Calculated properties

Task: estimate the HSE result for TiSnO4 (I-4m2).
Answer: calculated electronic band gap 3.88 eV